DFT results

Task: estimate the HSE06 result for BAl3N2As2 [Cm, No. 8].
Answer: theoretical band gap Eg 0.5 eV